FeB-type TiSi; r2SCAN+SOC; density of states within about 0.4 eV of the Fermi energy 0.370 states/eV per atom
WO$_{2}$F$_{2}$ in Cc, #9, sheet, 1L; rSCAN; CBM depth below vacuum 6.86 eV
ordered Sr$_{0.5}$Ca$_{0.5}$CrO$_{4}$ in I$\bar{4}$m2, #119, neutral vacant oxygen site (Va$_{O}$) (site 2 of 2), 36-atom supercell; vdW-DF-cx; calculated energy gap between occupied and unoccupied states 0.130 eV
Cd6S5Se in C222; DFT (r2SCAN); cell parameter a 5.922 Å; b-axis lattice constant 17.75 Å; c-axis lattice parameter 5.921 Å
Mg4PtSi2 in R-3m, (11-20) surface, 6.6 Å film; HISS (remark: doubtful: it includes the strain energy of another functional's geometry); surface energy γ 0.96 J m⁻²
Sc6BiSe3 in P21/m, (010) surface, 7.7 Å film; hybrid DFT (HSE06) (remark: doubtful: it includes the strain energy of another functional's geometry); surface energy γ 0.99 J m⁻²
Ni$_{5}$Cu(101) surface in P4/mmm, #123, 7.2-Å-thick slab; DFT (r2SCAN); E$_{vac}$ − E$_{F}$ 4.39 eV
TlAsTe$_{2}$(11$\bar{2}$0) surface in R3m, #160, 4.2-Å-thick slab; HSE03; calculated direct band gap 1.534 eV